| formula | space group | system | functional | computed energy band gap [eV] |
|---|---|---|---|---|
| HfSnSeS₃ | - | two-dimensional (2D) nanosheet | DFT-PBEsol | 0.17 |
| LiNbS₃ | R3c, no. 161 | - | DFT (LDA) | 0.74 |
| BiSbSeTe₂ | - | two-dimensional (2D) nanosheet | r2SCAN+rVV10 | 0.90 |
| (11-20)-oriented ordered Sn₀.₅Ge₀.₅ surface | R-3m, no. 166 | 8.8 Å film, hydrogen-capped | DFT-PBEsol | 0.29 |